crystal & symmetry & functional & real part of the dielectric function at 633 nm & Im(ε) at 633 nm \\
\hline
Ta-Nb compound Ta3Nb4 & #139 & r2SCAN & -2.3 & 11 \\
Ba2SbAs & #8 & r2SCAN+rVV10 & 11 & 5.7 \\
Zr6CoPt2 & Amm2 & r2SCAN & -1.5 & 22 \\
Zr-Ir-Ga compound Zr4Ir7Ga6 & #229 & r2SCAN & 19 & 30 \\
hafnium silicide (Hf10Si7) & #162 & r2SCAN & 3.0 & 17 \\
scandium magnesium oxide (Sc3MgO) & #63 & r2SCAN & -3.3 & 12 \\
Y-Ir-Ga compound Y2Ir2Ga & #15 & r2SCAN & 1.6 & 17 \\
Y3Ni4P4 & Immm & r2SCAN & 2.5 & 14 \\
gold niobium selenide (AuNb2Se6) & #12 & r2SCAN+rVV10 & 12 & 9.0 \\
LaIrSn2 & Immm & r2SCAN & 8.6 & 15 \\
Sr-Zn-In compound Sr2ZnIn3 & #8 & r2SCAN & 2.8 & 29 \\
vanadium aluminum nitride (V3Al2N) & #213 & r2SCAN & 2.9 & 17 \\
W-Ni-Ir compound WNiIr & #44 & r2SCAN & 6.3 & 36 \\
Sc-Rh-Zn compound Sc4RhZn3 & #123 & r2SCAN & -1.5 & 14 \\
Mg-Rh-Ir compound MgRh3Ir2 & #12 & r2SCAN & -18 & 33 \\
rubidium tin sulfide (RbSn4S8) & #12 & r2SCAN+rVV10 & 5.0 & 0.07 \\